| crystal | space group | theory | net magnetization [μB per atom] |
|---|---|---|---|
| SrCeN2 (strontium cerium nitride) | P4/nmm | DFT-r2SCAN | 0.00 |